Ru2Si [Pnma], Ni_Si, on 1 of 8 sublattice sites
functional: r2SCAN meta-GGA
substitution energy: 2.16 eV

Fe3O4 [Amm2], Ga_Fe (site 1 of 2), on 1 of 18 sublattice sites
functional: OFR2
remark: doubtful: it includes the strain energy of another functional's geometry
substitution energy: -0.89 eV